Simulation summary

Task: estimate the ωB97M-V//ωB97X-D3(BJ) result for gaseous Hf(MeCp)2 (name: bis(methylcyclopentadienyl)hafnium) (remark: the singlet is spin-contaminated, so the true gap is probably about twice this; a ground state's spin is unsure).
Answer: S–T gap E_singlet − E_triplet (without ZPVE) 0.02 eV

Task: estimate the B2GP-PLYP-D3(BJ)//ωB97X-D3(BJ) result for gaseous Fe(CO)3(PH3) (name: tricarbonyl(phosphine)iron) (remark: a ground state's spin is unsure; spin-contaminated).
Answer: S–T gap E_singlet − E_triplet (without ZPVE) -1.57 eV